HgBeTe2 (space group I-42d) (start: r²SCAN) was studied in GW (G0W0 from r²SCAN), where its calculated band gap E_g equals 2.14 eV.
MgAl₂SiN₄(110) surface (space group Pmn2₁) was studied in r²SCAN, where its surface energy equals 2.14 J m⁻².
Within r²SCAN, MgRuN₂(320) surface (space group Pna2₁) is found to have a WF of 3.99 eV.
Within r²SCAN, NaLi₂In₃Se₃S₃ (space group P31m) is found to have a formation enthalpy of -1.01 eV/atom.
Within r²SCAN, NaV₂Co₂Sb₃ (space group P3m1) is found to have a max. atomic moment of 0.53 μB, a magnetization of 0.00 T and an energy change from FM to the most stable non-FM ordering of -5 meV per magnetic atom.
Mo₃NiB₃ (space group Cmcm) was studied in r²SCAN, where its modulus of elasticity in shear equals 202 GPa and its Young's modulus equals 501 GPa.
GeSi₃C₄(010) surface (space group Pmc2₁) was studied in r²SCAN, where its surface energy equals 2.30 J m⁻².
VMo (space group Fd-3m) (spin-orbit: if heavy) was studied in r²SCAN with the coupling to phonons, where its γ (r2SCAN, with SOC correction if any) equals 5.22 mJ/(mol K²).
BN(110) surface (space group F4̄3m) was studied in r²SCAN, where its ionisation energy equals 6.08 eV.
The (40-1) surface of Mg2AlF7 (space group C2/m) was studied in r²SCAN, where its surface energy equals 0.38 J m⁻².
SrHfV₂WO₁₁ (space group Cc) was studied in r²SCAN, where its formation enthalpy equals -2.89 eV/atom.
Within r²SCAN+rVV10, Si₃C₂ (space group R3m) is found to have a D_calc of 3.09 g/cc, a ΔE vs. competing phases of 227 meV per atom, an E_coh per atom of 6.01 eV/atom and a D(E_F) of 0.13 per eV per atom.